Calculations on rhombohedral In4HgP4Se [R3m] with HISS yield a mean electron effective mass of 0.09 electron masses.
Calculations on LaMnSbO6 [P312] with PBEsol yield a mean electron effective mass of 1.12 electron masses.
Calculations on tetragonal Al3BN2P2 [P-4m2] with TPSS (remark: doubtful) yield a mean electron effective mass of 0.37 electron masses.
Calculations on rhombohedral HfSi3C4 [R3m] with LDA yield a mean electron effective mass of 0.70 electron masses.
Calculations on monoclinic ThLi2Rb2O4 [C2/m] with AM05 yield a mean electron effective mass of 0.51 electron masses.
With r²SCAN, we obtain for rhombohedral barium hexafluorohafnate [R-3m] a mean electron effective mass of 0.97 electron masses.
Calculations on hexagonal CdCaAsH [P63mc] with r²SCAN yield a mean electron effective mass of 0.48 electron masses.
Calculations on orthorhombic MgBa3O4 [Cmmm] with PBEsol yield a mean electron effective mass of 0.56 electron masses.
Calculations on In2SnSe5 [P1] with LDA yield a mean electron effective mass of 0.12 electron masses.
With r²SCAN, we obtain for Cs2CaI2Cl2 [I4/mmm] a mean electron effective mass of 0.45 electron masses.
Calculations on MgPb2S3 [Immm] with r²SCAN yield a mean electron effective mass of 0.27 electron masses.
Calculations on tetragonal Ba4PBiO [I4mm] with PBEsol yield a mean electron effective mass of 0.18 electron masses.
With LDA, we obtain for monoclinic Sc3Na2RbS6 [Cm] (remark: doubtful) a mean electron effective mass of 0.85 electron masses.
Calculations on trigonal IrCsS2 [P-3m1] with r²SCAN yield a mean electron effective mass of 0.62 electron masses.
Calculations on rhombohedral BiAlScLiO6 [R3] with LDA yield a mean electron effective mass of 0.43 electron masses.
With r²SCAN, we obtain for tetragonal AlB4N5 [I-4m2] a mean electron effective mass of 0.49 electron masses.
Calculations on In2Ga3N5 [Imm2] with rev-vdW-DF2 yield a mean electron effective mass of 0.07 electron masses.
Calculations on orthorhombic Cu2SiTe3 [Cmc21] with r²SCAN yield a mean electron effective mass of 0.37 electron masses.
With r²SCAN, we obtain for Pb2HgSSe2 [P3m1] a mean electron effective mass of 0.14 electron masses.
Calculations on monoclinic NiK2F2Br2 [C2/m] with HISS (remark: doubtful) yield a mean electron effective mass of 2.34 electron masses.
With BEEF-vdW, we obtain for orthorhombic TiAgNaRb2Se4 [C222] a mean electron effective mass of 1.48 electron masses.
Calculations on cubic GaB3N4 [P-43m] with r²SCAN+D3(BJ) yield a mean electron effective mass of 0.50 electron masses.
Calculations on cubic Co4Nb3TaGe4 [P-43m] with r²SCAN yield a mean electron effective mass of 0.72 electron masses.
With mBEEF, we obtain for tetragonal Ca4PBiO [I4mm] a mean electron effective mass of 0.29 electron masses.